Within DFT-r2SCAN, Sr2Rh2P (C2/c) (remark: metallic, and in good metals electrons carry most of the heat) is found to have a bulk-to-shear modulus ratio of 2.45, a longitudinal wave speed c$_{L}$ of 3.98 km/s, a sound velocity v$_{T}$ (shear mode) of 2.05 km/s, a v$_{m}$ of 2.29 km/s, a Debye temp. of 244 K and a κ$_{min}$ of 0.57 W/(m K).
Within DFT-r2SCAN, LiYMo$_{2}$O$_{8}$ (#2) is found to have a bulk-to-shear modulus ratio of 1.93, a longitudinal wave speed c$_{L}$ of 4.44 km/s, a sound velocity v$_{T}$ (shear mode) of 2.46 km/s, a v$_{m}$ of 2.74 km/s, a Debye temp. of 347 K and a κ$_{min}$ of 0.94 W/(m K).
Te2Se (P63mc) was studied in r2SCAN+rVV10, where its bulk-to-shear modulus ratio equals 1.99, its longitudinal wave speed c$_{L}$ equals 2.78 km/s, its sound velocity v$_{T}$ (shear mode) equals 1.53 km/s, its v$_{m}$ equals 1.70 km/s, its Debye temp. equals 162 K and its κ$_{min}$ equals 0.33 W/(m K).
Within DFT-r2SCAN, Ni7GaSb2As2 (I4/mmm) (remark: metallic, and in good metals electrons carry most of the heat) is found to have a bulk-to-shear modulus ratio of 2.28, a longitudinal wave speed c$_{L}$ of 5.05 km/s, a sound velocity v$_{T}$ (shear mode) of 2.66 km/s, a v$_{m}$ of 2.97 km/s, a Debye temp. of 357 K and a κ$_{min}$ of 0.94 W/(m K).